DFT results

Mg4Ac4Ge4IBr3 (Pm) was studied in PET-OMat-S (machine-learned potential) (remark: doubtful: it includes the strain energy of another functional's geometry), where its E_mix (ref. MgAcGeBr and MgAcGeI, both R-3m) equals -0.037 meV atom⁻¹.